First-principles data

- bare Mo(110) surface, reaction Al(iBu)3 → Al(iBu)2* + iBu* (Al(iBu)3 = triisobutylaluminium) at a full inhibitor layer of aniline (bound by aniline → C6H6N* + ½ H2; 2.6 per nm²), less one molecule per cell,, 1.54 nm² cell: r2SCAN+rVV10 reacting Al-C distance at the transition state 2.60 Å, reacting Al-Mo distance at the transition state 2.97 Å, reacting C-Mo distance at the transition state 2.34 Å
- Si(110), with one H on each top Si atom, reaction Si-H* + RuCp2 → Si-Ru(C5H5)* + CpH (RuCp2 = bis(cyclopentadienyl)ruthenium), 1.25 nm² cell: rev-vdW-DF2//r2SCAN+rVV10 (remark: not checked against measurements; other bonds change too) reaction energy (from the separated reactants to the separated products) 0.93 eV
- Cu2O(100) with 5.6 bridging OH per nm² (a model of copper's native oxide), carrying the product of Ru(cymene)(chd) → C16H21Ru* + H* (by C-H scission, and then H2O leaves to the gas, taking the surface's OH with it), H2 adsorbed, 1.43 nm² cell: r2SCAN+rVV10 (remark: the precursor's own reaction is doubtful) change in the cell's dipole moment on adsorption (positive if its positive end points outward) 0.01 e Å, zero-point correction to the adsorption energy 0.07 eV, harmonic entropy of adsorption (250 °C, 1 bar) -87 J/(mol K)
- amorphous HfO2 with 6.7 OH/nm², reaction C6H4N3* + H2O → benzotriazole + OH* at a full inhibitor layer of benzotriazole (bound by benzotriazole + OH* → C6H4N3* + H2O; 4.2 per nm²), 1.19 nm² cell, gas at 10 Pa: transition-state theory on ωB97M-V//r2SCAN+rVV10 (remark: r2SCAN+rVV10 missed its lab check on layers' densities and losses; one patch of a glass that a learned potential made) Arrhenius activation energy of the reaction from the adsorbed state (250 °C) 0.35 eV, log10 of the rate constant of the reaction from the adsorbed state in s⁻¹ (250 °C) 9.0, log10 of the reverse rate constant in s⁻¹ (250 °C) 12.5, Arrhenius activation energy of desorption of the gaseous product (250 °C) 0.96 eV, log10 of the rate constant of desorption of the gaseous product in s⁻¹ (250 °C) 9.4, log10 of the reaction probability per collision (250 °C) -1.3
- amorphous Al2O3 with 7.2 OH per nm², MoO2Cl2 adsorbed on a full inhibitor layer of butanoic acid (bound by nPrCOOH + OH* → C4H7O2* + H2O; 4.5 per nm²), less one molecule per cell,, 1.11 nm² cell: rev-vdW-DF2//r2SCAN+rVV10 (remark: not checked against measurements; one patch of a glass that a learned potential made; the reference layer relaxed to a lower form; the slab has a lower form) molecular adsorption energy (negative if bound) -1.02 eV
- bare W(110) surface, reaction MoO2(acac)2 → MoO(acac)2* + O* (MoO2(acac)2 = bis(acetylacetonato)dioxomolybdenum) at a full inhibitor layer of aniline (bound by aniline → C6H6N* + ½ H2; 2.7 per nm²), 1.48 nm² cell: rev-vdW-DF2//r2SCAN+rVV10 (remark: not checked against measurements; a higher saddle may lie on the way; from a constrained structure, not a true saddle) transition-state energy (relative to the separated reactants) -1.73 eV, activation barrier (from the adsorbed state) 0.55 eV, shift of the transition-state energy by the inhibitor (inhibited less uninhibited surface, each at its best site) 3.77 eV
- bare Cu(100), reaction Ru(tmm)(CO)3 → Ru(tmm)(CO)2* + CO* (Ru(tmm)(CO)3 = tricarbonyl(trimethylenemethane)ruthenium) at a full inhibitor layer of butanethiol (bound by BuSH → C4H9S* + ½ H2; 5.9 per nm²), 1.01 nm² cell: r2SCAN+rVV10 (remark: a surface atom is drawn up, over an unknown barrier; an unconfirmed saddle) reacting Ru-C distance at the transition state 2.76 Å, reacting Ru-Cu distance at the transition state 2.48 Å, reacting C-Cu distance at the transition state 1.81 Å
- (101) surface of α-cristobalite SiO2 with 4.9 Si–H bonds per nm², reaction HfCp(NMe2)3 → Hf(C5H5)(NMe2)2* + NMe2* (opening one of the surface's Si-O bonds; HfCp(NMe2)3 = (cyclopentadienyl)tris(dimethylamido)hafnium), 1.63 nm² cell, gas at 10 Pa: transition-state theory on r2SCAN+rVV10 (remark: this method missed its lab check on sticking probabilities; a lower path may exist; with estimated vibrations) log10 of the net rate per site in s⁻¹, ignoring competing reactions (150 °C) -30.8, log10 of the net rate per site in s⁻¹, ignoring competing reactions (250 °C) -25.8, log10 of the net rate per site in s⁻¹, ignoring competing reactions (350 °C) -22.4, log10 of the net rate per site in s⁻¹, ignoring competing reactions (450 °C) -19.9